Simulation summary

formula, system, functional, remark, result
bare (111) face of copper, "reaction Ir(MeCp)(chd) → C12H14Ir* + H* (by C-H scission; Ir(MeCp)(chd) = (1,3-cyclohexadiene)(methylcyclopentadienyl)iridium) at a full inhibitor layer of aniline (bound by aniline → C6H6N* + ½ H2; 5.4 per nm²), 1.48 nm² surface unit cell, gas-phase pressure of 10 Pa", transition-state theory on optB88-vdW//r2SCAN+rVV10, "not checked against measurements; a surface atom is drawn up, over an unknown barrier; from a constrained structure, not a true saddle; with estimated vibrations", Arrhenius activation energy of the reaction from the adsorbed state at 250 °C 2.62 eV; log10 of the forward rate constant from the adsorbed state (s⁻¹) at 250 °C -11.7; log10 of the reactive uptake coefficient at 250 °C -24.8
bare TiN(100), "reaction C5H7N2* + H2 → IMe + H* at a full inhibitor layer of 1,3-dimethylimidazol-2-ylidene (bound by IMe → C5H7N2* + ½ H2; 3.4 per nm²), 1.78 nm² cell, gas at 10 Pa", transition-state theory on rev-vdW-DF2//r2SCAN+rVV10, r2SCAN+rVV10 missed its lab check on layers' densities and losses; a higher saddle may lie on the way, "Arrhenius activation energy of the reaction from the adsorbed state at 250 °C 0.90 eV; log10 of the forward rate constant from the adsorbed state (s⁻¹) at 250 °C 1.6; log10 kr (reverse reaction, kr in s⁻¹) at 250 °C 7.3; log10 of the reactive uptake coefficient at 250 °C -13.3"